r2SCAN run on Rh5Ir4 (space group I4/mmm) finished: C11 = 602 GPa, C12 = 146 GPa, C13 = 221 GPa, C33 = 533 GPa, C44 = 230 GPa, C66 = 155 GPa
r2SCAN run on Sr2Al2Si3 (space group C2/m) finished: C46 = -4.9 GPa
r²SCAN+rVV10 run on PrAsTe (space group Pnma) finished: C44 = 41.0 GPa, C55 = 36.3 GPa, C66 = 66.4 GPa
r2SCAN run on V4IrGaC2 (space group P-6m2) finished: C11 = 444 GPa, C12 = 124 GPa, C13 = 139 GPa, C33 = 439 GPa, C44 = 154 GPa
r2SCAN run on LaYPt (space group P4/nmm) finished: C11 = 88.1 GPa, C12 = 42.8 GPa, C13 = 56.1 GPa, C33 = 113 GPa, C44 = 2.7 GPa, C66 = 23.1 GPa
r²SCAN+rVV10 run on C15H12N4 (space group P-1) finished: C11 = 18.4 GPa, C12 = 8.0 GPa, C13 = 7.6 GPa, C22 = 32.2 GPa, C23 = 14.9 GPa, C33 = 19.8 GPa
r2SCAN run on La8PtAu2 (space group C2/m) finished: C46 = 2.8 GPa
r²SCAN+rVV10 run on ZnIn2TeS3 (space group P1) finished: C44 = 29.0 GPa, C55 = 28.4 GPa, C66 = 32.0 GPa, C14 = 0.9 GPa, C15 = -5.4 GPa, C16 = 5.0 GPa